Calculated properties

At the RPBE//r2SCAN+rVV10 level, the reaction O-H* + GeH4 → O-GeH3* + H2 (first ligand exchange) on hydroxylated α-phase Al2O3(0001) at 15.3 bridging OH per nm² (1.37 nm² supercell) (remark: not checked against measurements) shows an adsorption energy E_ads of the reactant (negative = exothermic) of 0.13 eV, a reaction energy with reactants and products at infinite separation of 0.62 eV, a reaction energy from separated reactants to separated products at the most favorable site found of 0.37 eV, a pre-desorption reaction energy E_rxn (vs. separated reactants) of 0.65 eV and an energy required to desorb the gaseous product of -0.04 eV.

According to r²SCAN, a Ga atom (bonded to 4 O; 3.40 Å from the defect) at an O vacancy (charge +2; the missing O was bonded to 2 In and 1 Ga; nearest metals In at 2.1 Å, In at 2.4 Å, Ga at 2.8 Å, Ga at 3.1 Å and Zn at 3.3 Å) in amorphous In-Ga-Zn oxide (In:Ga:Zn = 2:3:1) (remark: such values missed their lab check; a learned potential made the glass; includes a lasting rearrangement of the glass) has a ⁷¹Ga quadrupolar coupling constant C_Q of 16.0 MHz and an EFG asymmetry parameter η of 0.77.

According to HISS + transition-state theory with a kT/h prefactor, a gallium dangling bond back-bonded to three nitrogen atoms near the interface of SiO2 on polar Al0.25Ga0.75N faces (0.6 Å into the Al0.25Ga0.75N from interface 1, the metal face, (0001), of Al0.25Ga0.75N against SiO2, total charge 0, reaction: Ga-H + H′2 → Ga-H′ + HH′) (remark: one path at one site in one model; more than one step, with one saddle converged; not checked against measurements) has a log₁₀ of the forward reaction rate (s⁻¹) including zero-point energy at 125 °C of 4.8, a log₁₀ of the forward reaction rate (s⁻¹) including zero-point energy at 400 °C of 8.3, a log10 k_r (s⁻¹, ZPE-corrected, T = 125 °C) of 4.8 and a log10 k_r (s⁻¹, ZPE-corrected, T = 400 °C) of 8.3.

According to LAK on r2SCAN geometries, a Zn atom (bonded to 4 O; 3.64 Å from the defect) at an O vacancy holding one H (charge -1; as H on metal; the missing O was bonded to 3 In; nearest metals In at 1.8 Å, In at 2.0 Å, In at 3.0 Å, In at 3.5 Å and Zn at 3.5 Å) in amorphous indium zinc oxide with an atomic In:Zn ratio of 2:1 (remark: such values missed their lab check; a learned potential made the glass; it may ionize in a larger cell; metals trap two of the electrons, and in HSE06 such forms are almost never as stable as charge +1; includes a lasting rearrangement of the glass) has a ⁶⁷Zn quadrupolar coupling constant C_Q of 20.8 MHz.